Calculated properties

the Bethe-Salpeter equation (on r2SCAN's bands) run on B6NbO12Rb (R-3c), gap: G0W0 finished: BSE binding energy of the lowest singlet exciton = 1.997 eV, splitting between the lowest singlet and the lowest bright exciton = 308 meV, energy spacing from the lowest singlet exciton (S1) to the first nondark one = 0.000 meV, total oscillator strength of the lowest bright exciton = 0.17 per nm³, polarization-maximized oscillator strength of the lowest bright excitonic transition = 0.3 per nm³, E(S1) − E(T1) = 361.0 meV
rev-vdW-DF2 run on HHf2 (P3m1) finished: E_f = -0.14 eV atom⁻¹
PBEsol, at 300 K with vibrations run on Cu4Ge2Zr3 (P-62m) finished: PBEsol volume at room temperature including vibrational effects = 15.63 Å3/atom
PBEsol, for the best-conducting or the mean polarisation run on BaC4Cd (Fmmm), wavelength: 450, thickness: 10 (remark: above a zero of ε1 at 3.54 eV that is too damped to count) finished: lowest plasmon resonance energy (max-conductivity or avg. polarization) = 6.22 eV